DFT results

DFT-LDA predicts that the (100) surface of Zn3S2Se in Imm2 (7.6 Å film) has a mean distance to the nearest neighbour of 2.261 Å, a distance between the film's outermost nuclei of 6.241 Å and a shortest distance between two atoms of 2.221 Å.
DFT-LDA predicts that Al substituting for Pb in PbSi2N4 in I-42d (1 in 4) has a largest spin moment on one atom of 0.071 μB.
DFT (PBEsol) gives Sb substituting for Si (next to 4 Pd and 4 Pt) in Pt2Pd2GeSi in Cm (1 in 6) a density of states within about 0.4 eV of the Fermi level of 0.289 states/eV per atom.
revPBE+D3(BJ) predicts that a (110)-oriented B3 aluminum phosphide surface (3.9 Å film) has an ionization potential of 6.12 eV.
revPBE gives SrFe2As2 (Sr-122) in I4/mmm, No. 139 (remark: doubtful) a density of states within about 0.4 eV of the Fermi level of 0.754 states/eV per atom.
PET-OMat-S (machine-learned potential) gives Cd5HgS5Se in P31m, No. 157 an elastic constant C44 of 14.44 GPa and a Poisson's ratio (Hill average) of 0.354.
PET-OMat-S+D3(BJ) (machine-learned potential) predicts that a sheet of As2Sb2SeTe5 in Pm (1 layer) has a formation energy of 0.01 eV per atom.
r2SCAN meta-GGA predicts that a sheet of 4H-SnS2 in P63mc (3 layers) has an ionization potential of 6.97 eV. As measured, SnS2 (P-3m1) has an ionisation energy of 6.44 eV (single crystal, 300 K, slight surface contamination, possible band bending, XPS).
DFT (PBEsol) predicts that a (100)-oriented MnP-type chromium phosphide surface in Pnma, No. 62 (7.9 Å film) (remark: doubtful) has a mean distance to the nearest neighbour of 2.284 Å, a distance between the film's outermost nuclei of 7.002 Å and a shortest distance between two atoms of 2.244 Å.
r2SCAN meta-GGA predicts that Mn on the Cd site (Mn_Cd) (next to 1 Se and 3 Te) in Cd2HgSeTe2 in P3m1, No. 156 (1 in 8) (remark: doubtful: the moment doesn't fit the electron count, so bands are partly filled on this k-mesh) has a net spin moment of the cell of 4.89 μB and a largest spin moment on one atom of 4.358 μB.
PBE+D3(BJ) gives a free-standing 2D crystal of beta-gallium selenide in P6_3/mmc, No. 194 (4 layers) a cleavage energy of 0.30 J/m².
DFT (PBEsol) predicts that a (101)-oriented BaCu2As2 surface in I4/mmm, No. 139 (11.8 Å film) has a work function of 4.47 eV.